Computed values

Cr$_2$AgS$_4$ (I4$_1$/amd), neutral helium interstitial defect, 28 atoms/cell by GGA-PBEsol (remark: doubtful: the cell's symmetry or starting geometry may have kept it from a lower structure) => max. atomic spin moment m$_s$ 2.680 μ_B
MgScHf, (100) film, about 8 Å thick, with Ag for the outermost Mg by HSE06 => density of electronic states g(E) within roughly 0.2 eV on either side of the Fermi level 0.938 states/eV per atom
Cd$_2$OS (Cm) by GGA-PBEsol => heat of formation -0.8 eV per atom
Ni2Au2In (C2/c), Pb substituting for In, 1 in 6 by WC (remark: doubtful: it includes the strain energy of another functional's geometry) => substitution energy E$_{sub}$ 1.0 eV
SrAu2Al2 (P4/nmm), neutral Al-on-Au antisite (5-fold site), 40-atom cell by r2SCAN+SOC => density of electronic states g(E) within roughly 0.4 eV on either side of the Fermi level 0.420 states/eV per atom
CsZnAs (P$\bar{6}$m2) by PET-OMat-S (machine-learned potential) => B$_0$ 26 GPa
Ag$_3$In$_5$ (Pmm2), neutral indium vacancy defect (site 4 of 5), 32 atoms/cell by GGA-PBEsol => mean outward NN displacement Δr around the defect -0.236 angstrom, maximum host-atom displacement Δr$_{max}$ 0.573 angstrom
VMo6 (R-3m), (0001) surface, 6.3 Å film by r2SCAN+SOC => surface energy γ 3.3 J/m²
FeSn$_2$ (I4/mcm), rhodium-for-iron substitution, on 1 of 8 sublattice sites by HSE06 (remark: not the ground state) => density of electronic states g(E) within roughly 0.4 eV on either side of the Fermi level 0.332 states/eV per atom, spin polarisation near the Fermi level 2.67 %, net spin magnetization integrated over the cell 17.95 μ_B, max. atomic spin moment m$_s$ 3.035 μ_B
K$_2$MgGeS$_4$(100) (C2), film thickness 10.6 Å by HISS+SOC => electron affinity 2.7 eV
YI$_3$, neutral yttrium vacancy defect in a sheet, 32 atoms/cell by r²SCAN (remark: doubtful) => net spin magnetization integrated over the cell 0.987 μ_B
ordered LiNbSe$_{1.5}$S$_{0.5}$(11$\bar{2}$0) (P3m1), film thickness 5.2 Å by HISS => VBM depth below vacuum 5.1 eV
HfZr$_2$Cr$_2$N$_5$ (C2/m) by GGA-PBEsol => unit-cell parameter a 9.737 angstrom, unit-cell edge length b 4.449 angstrom, cell parameter along the c axis 6.856 angstrom
Au$_3$GaSn (P2$_1$/m) by AM05 (remark: doubtful: it includes the strain energy of another functional's geometry) => heat of formation -0.1 eV per atom
MoFePtNi(100) (I$\bar{4}$m2), film thickness 7.2 Å by GGA-PBEsol => WF 4.8 eV
Ti$_5$Ta$_3$N$_4$ (P4mm), carbon-for-nitrogen substitution (site 4 of 4), on 1 of 16 sublattice sites by HSE06 (remark: doubtful: it includes the strain energy of another functional's geometry) => substitution energy E$_{sub}$ 0.5 eV
TiNbMo$_2$Al$_{12}$ (I4/mmm), neutral aluminum vacancy defect (next to 8 Al and 4 Mo), 32 atoms/cell by HSE06 => density of electronic states g(E) within roughly 0.4 eV on either side of the Fermi level 0.184 states/eV per atom
Sc6Sb3AsSe2 (C2/m), (010) surface, 5.9 Å film by GGA-PBEsol => surface energy γ 1.1 J/m²
Ca$_2$MgS$_3$ (P$\bar{3}$m1), selenium-for-sulfur substitution (next to 6 Ca), on 1 of 12 sublattice sites by HSE06 => calculated largest eigenvalue gap in the neighborhood of the Fermi level 3.535 eV, calculated E$_{LUMO}$ − E$_{HOMO}$ 3.535 eV
TaVSi$_2$As$_2$ (P4mm), neutral antisite arsenic on the silicon sublattice, 24 atoms/cell by r²SCAN => mean outward NN displacement Δr around the defect 0.028 angstrom, maximum host-atom displacement Δr$_{max}$ 0.051 angstrom
BaMgAu$_2$Zn$_2$ (C2/m), neutral oxygen interstitial defect, 24 atoms/cell by r²SCAN => density of electronic states g(E) within roughly 0.4 eV on either side of the Fermi level 0.355 states/eV per atom
Ca$_2$PtPd$_3$Ga$_4$ (C222), silicon-for-gallium substitution (site 2 of 3), on 1 of 12 sublattice sites by r²SCAN => density of electronic states g(E) within roughly 0.4 eV on either side of the Fermi level 0.430 states/eV per atom
Ti$_9$Zn$_3$CN$_2$ (P$\bar{3}$m1) by r2SCAN+D3(BJ) => density of electronic states g(E) within roughly 0.4 eV on either side of the Fermi level 0.611 states/eV per atom, mixing energy relative to Ti$_3$ZnN and Ti$_3$ZnC in the Pm$\bar{3}$m structure -1.859 meV/atom
Ta$_4$Fe$_{15}$NiRh$_4$ (R3m) by GGA-PBEsol => unit-cell parameter a 9.331 angstrom, cell parameter along the c axis 11.52 angstrom